Computed values

The (010) surface of WMoGe2Si2 (space group Amm2) (9.3 Å film) was studied in PET-OMat-S (machine-learned potential), where its surface energy equals 1.7 J/m².
The (11-20) face of barium hafnium nitride BaHfN2 (space group R3m) (film thickness 7.3 Å) was studied in PBEsol, where its ionization potential equals 3.0 eV.
Bi substituting for Sn in a sheet of SnSe2 (8.33% Bi) was studied in PBE (remark: doubtful: the moment doesn't fit the electron count, so bands are partly filled on this k-mesh), where its net spin moment of the cell equals 0.500 μB and its largest spin moment on one atom equals 0.039 μB.
A (100) film of WMoSi4 (about 8 Å thick ({001} on the underlying tetragonal axes)) was studied in PBE, where its work function equals 4.5 eV.
The (11-20) surface of MgCdS2 (space group P3m1) (6.1 Å film) was studied in LDA, where its calculated smallest direct gap equals 2.408 eV.
Within PBE, the (110) surface of InN (space group F-43m) (14.3 Å film) is found to have an electron affinity of 4.9 eV. Experimentally, InN (P63mc) has an electron affinity of 5.8 eV (approximate value).
Within PET-MAD-S 1.6 (machine-learned potential), the (11-20) face of InAlPAs (space group R3m) (film thickness 10.2 Å) is found to have a surface energy of 0.7 J/m².
Within PBE, the (010) face of aluminum indium phosphide Al5InP6 (space group Cm) (film thickness 17.6 Å) is found to have a calculated smallest direct gap of 1.580 eV.
Within PBE0@PBE, an atomically thin sheet of 1T-HfS2 (space group P-3m1) (3 layers thick) is found to have an electron affinity of 4.5 eV.
The point defect N_{i}× in Au2Cu intermetallic (space group P-3m1) (27-atom simulation cell, Au-rich chemical potentials) was studied in PBE, where its formation energy equals 2.7 eV.
Within r2SCAN, the (010) face of Sn3SeTe2 (space group C2/m) (film thickness 6.6 Å) is found to have a work function of 4.3 eV.
SnPbSi4C5Ge (space group Cm) was studied in PET-OMat-S (machine-learned potential), where its shear modulus (Hill average) equals 96.09 GPa, its Young's modulus (Hill average) equals 233.7 GPa, its highest zone-centre vibration of the computed cell equals 812.8 cm⁻¹, its energy of mixing from Sn2Si4C5Ge and Pb2Si4C5Ge in the Cm structure equals 6.529 meV/atom, its Poisson's ratio (Hill average) equals 0.216 and its longitudinal speed of sound in a polycrystal equals 6.870 km/s.